With PBE+D3(BJ), we obtain for a free-standing 2D crystal of 2H-PbI2 (1L) a min. optical phonon freq. at Γ (imag. as negative) of 60.88 cm^-1.
Calculations on ordered HgS0.4Se0.4Te0.2 [Imm2] with DFT-PBEsol yield a min. optical phonon freq. at Γ (imag. as negative) of 13.39 cm^-1.
Calculations on Ni2Cu3 [Immm] with MACE-MPA-0 (machine-learned potential) yield a min. optical phonon freq. at Γ (imag. as negative) of 98.56 cm^-1.
Calculations on InGaNSb [P3m1] with PET-OMat-S (machine-learned potential) yield a min. optical phonon freq. at Γ (imag. as negative) of 51.42 cm^-1.
Calculations on Y2Sc2InN5 [I4mm] with DFT-PBEsol yield a min. optical phonon freq. at Γ (imag. as negative) of -83.91 cm^-1.
With SevenNet-l3i5 (machine-learned potential), we obtain for La2ScAlO6 [R-3] a min. optical phonon freq. at Γ (imag. as negative) of 46.38 cm^-1.
Calculations on As4S3Se3 [Cm] with MACE-MPA-0+D3(BJ) (machine-learned potential) yield a min. optical phonon freq. at Γ (imag. as negative) of 22.59 cm^-1.
With Stillinger-Weber (force field), we obtain for ordered HgS0.2Se0.4Te0.4 [R3m] a min. optical phonon freq. at Γ (imag. as negative) of 23.59 cm^-1.